Simulation summary

Compound & System & Functional & Remark & E − E$_V$ of amorphous In$_2$O$_3$ for the vertical -1 → -2 transition [eV] & Lattice relaxation energy following the vertical -1 → -2 transition [eV] & E − E$_V$ of amorphous In$_2$O$_3$ for the vertical -2 → -1 transition [eV] & Lattice relaxation energy following the vertical -2 → -1 transition [eV] & Configuration-coordinate difference ΔQ between the -1 and -2 charge states [amu^½ Å] \\
\hline
interstitial oxygen near the interface between amorphous HfO$_2$ and the underlying amorphous In$_2$O$_3$ & in amorphous In$_2$O$_3$, 1.0 Å from interface 1, coordinated by 1 Hf and 2 In in charge state +2 and by 2 Hf and 2 In in charge state -2 & HSE06 & one site in one model; a metastable level; the glass itself may hold the carrier; the defect moves or rebonds away from this site; not converged with the cell's size; its depth differs with its charge; this method missed its lab check; includes rebonding & 2.79 & 1.53 & 0.09 & 1.17 & 8.8 \\